First-principles data

HfTiPdAu [P4mm] was studied in r²SCAN, where its per-atom electron population of the occupied Au(5d) states equals 9.6 and its band center ε_5d − E<sub>F</sub> of occupied Au states equals -5.14 eV.
Li5S5U [C2/m, No. 12] was studied in r²SCAN, where its per-atom electron population of the occupied U(6d) states equals 2.8, its per-atom electron population of the occupied U(5f) states equals 2.9, its occupied U 5f band centre relative to the VBM equals -0.96 eV, its per-atom electron population of the occupied S(3p) states equals 4.8 and its occupied S 3p band centre relative to the VBM equals -2.05 eV.
Within r2SCAN+U, CrV(P<sub>2</sub>O<sub>7</sub>)<sub>2</sub> [P1] is found to have a per-atom electron population of the occupied O(2p) states of 5.0 and an occupied O 2p band centre relative to the VBM of -4.03 eV.
Bi6CdNb3O18 [P1] was studied in r²SCAN, where its per-atom electron population of the occupied Bi(6s) states equals 1.7, its occupied Bi 6s band centre relative to the VBM equals -8.00 eV, its per-atom electron population of the occupied Bi(6p) states equals 1.3, its occupied Bi 6p band centre relative to the VBM equals -3.43 eV, its per-atom electron population of the occupied Cd(4d) states equals 9.9 and its occupied Cd 4d band centre relative to the VBM equals -6.48 eV.
Hg3GeS2F6 [P-3m1] was studied in r2SCAN+rVV10, where its per-atom electron population of the occupied Hg(5d) states equals 9.9, its occupied Hg 5d band centre relative to the VBM equals -4.78 eV, its per-atom electron population of the occupied Ge(4s) states equals 0.5, its occupied Ge 4s band centre relative to the VBM equals -6.80 eV, its per-atom electron population of the occupied Ge(4p) states equals 0.7 and its occupied Ge 4p band centre relative to the VBM equals -3.70 eV.
Al<sub>2</sub>(HPO<sub>3</sub>)<sub>3</sub>·4H<sub>2</sub>O [P2<sub>1</sub>] was studied in r²SCAN, where its per-atom electron population of the occupied O(2p) states equals 5.1 and its occupied O 2p band centre relative to the VBM equals -3.00 eV.
Within r2SCAN+rVV10, Ba<sub>2</sub>SiS<sub>4</sub> [Pnma] is found to have a per-atom electron population of the occupied Ba(5p) states of 6.0, an occupied Ba 5p band centre relative to the VBM of -12.06 eV, a per-atom electron population of the occupied Si(3p) states of 2.3, a per-atom electron population of the occupied S(3p) states of 5.1 and an occupied S 3p band centre relative to the VBM of -1.82 eV.
WP<sub>4</sub>O<sub>13</sub> [P-1] was studied in r2SCAN+rVV10, where its per-atom electron population of the occupied W(5d) states equals 3.1, its occupied W 5d band centre relative to the VBM equals -5.79 eV, its per-atom electron population of the occupied P(3p) states equals 1.1, its occupied P 3p band centre relative to the VBM equals -5.69 eV, its per-atom electron population of the occupied O(2p) states equals 4.9 and its occupied O 2p band centre relative to the VBM equals -3.29 eV.
ZrTaFe [Imma] was studied in r²SCAN, where its per-atom electron population of the occupied Zr(4d) states equals 3.1, its band center ε_4d − E<sub>F</sub> of occupied Zr states equals -1.75 eV, its per-atom electron population of the occupied Ta(5d) states equals 4.2, its band center ε_5d − E<sub>F</sub> of occupied Ta states equals -2.07 eV, its per-atom electron population of the occupied Fe(3d) states equals 6.7 and its band center ε_3d − E<sub>F</sub> of occupied Fe states equals -2.40 eV.
Ba<sub>4</sub>Sr<sub>3</sub>Zn [P4/mmm] was studied in r²SCAN, where its per-atom electron population of the occupied Ba(5p) states equals 6.0, its band center ε_5p − E<sub>F</sub> of occupied Ba states equals -14.56 eV, its per-atom electron population of the occupied Zn(3d) states equals 10 and its band center ε_3d − E<sub>F</sub> of occupied Zn states equals -7.13 eV.
C<sub>28</sub>H<sub>12</sub>F<sub>4</sub>N<sub>4</sub>O<sub>2</sub>S<sub>2</sub> [P-1] was studied in r2SCAN+rVV10, where its per-atom electron population of the occupied N(2p) states equals 3.5, its occupied N 2p band centre relative to the VBM equals -3.87 eV, its per-atom electron population of the occupied S(3p) states equals 3.8, its occupied S 3p band centre relative to the VBM equals -3.88 eV, its per-atom electron population of the occupied F(2p) states equals 5.0 and its occupied F 2p band centre relative to the VBM equals -7.08 eV.
MgPt<sub>6</sub>B<sub>3</sub> [Cm] was studied in r²SCAN, where its per-atom electron population of the occupied Pt(5d) states equals 8.9, its band center ε_5d − E<sub>F</sub> of occupied Pt states equals -4.07 eV, its per-atom electron population of the occupied B(2p) states equals 2.5 and its band center ε_2p − E<sub>F</sub> of occupied B states equals -5.38 eV.
CaNiPtO<sub>4</sub> [Imma] was studied in r2SCAN+U, where its per-atom electron population of the occupied Ni(3d) states equals 8.2, its occupied Ni 3d band centre relative to the VBM equals -3.10 eV, its per-atom electron population of the occupied Pt(5d) states equals 7.6, its occupied Pt 5d band centre relative to the VBM equals -4.13 eV, its per-atom electron population of the occupied O(2p) states equals 5.1 and its occupied O 2p band centre relative to the VBM equals -3.85 eV.
Ca<sub>2</sub>Rh<sub>2</sub>Sn [P4/mbm] was studied in r²SCAN, where its per-atom electron population of the occupied Rh(4d) states equals 8.7, its band center ε_4d − E<sub>F</sub> of occupied Rh states equals -2.44 eV, its per-atom electron population of the occupied Sn(5s) states equals 1.5, its band center ε_5s − E<sub>F</sub> of occupied Sn states equals -8.20 eV, its per-atom electron population of the occupied Sn(5p) states equals 3.2 and its band center ε_5p − E<sub>F</sub> of occupied Sn states equals -3.12 eV.
Within r2SCAN+U, CoSb<sub>3</sub>(PO<sub>4</sub>)<sub>6</sub> [P1] is found to have a per-atom electron population of the occupied Co(3d) states of 6.7, an occupied Co 3d band centre relative to the VBM of -4.51 eV, a per-atom electron population of the occupied Sb(5s) states of 0.6, an occupied Sb 5s band centre relative to the VBM of -10.45 eV, a per-atom electron population of the occupied Sb(5p) states of 1.1 and an occupied Sb 5p band centre relative to the VBM of -7.06 eV.
Within r2SCAN+U, KWO(P<sub>2</sub>O<sub>7</sub>) [P2<sub>1</sub>/c] is found to have a per-atom electron population of the occupied O(2p) states of 5.0 and an occupied O 2p band centre relative to the VBM of -4.48 eV.